First-principles data

We ran HSE06-D3(BJ) on r2SCAN+rVV10 geometries on an isolated N2 molecule on free-standing monolayer 1H-WS2 with two missing S atoms, one from each face and as near each other as the lattice allows (remark: r2SCAN+rVV10 missed its lab check on the few such cases measured; the molecule can also react with the sheet) and found that its E_ad at the equilibrium physisorption distance (negative means bound) is -0.206 eV.